Simulation summary

Ag4Au3 (#71)
functional: MACE-MPA-0 (machine-learned potential)
lowest zone-center optical phonon frequency (negative if imaginary): 33.78 cm-1